DFT results

Within rev-vdW-DF2, the band of the bend of OH bonded to Si (mixed with the Si-O stretch of OH bonded to Si; 2 modes per cell) at the reacting site after the step O-H* + Si(nPr)Cl3 → O-SiCl3* + C3H8 on α-cristobalite SiO2(101) with 4.9 single silanols per nm² (1.6 nm² cell) (remark: not checked against measurements; the product may have lower forms) is found to have an infrared intensity (per cell, field normal to the surface) of 170 km/mol.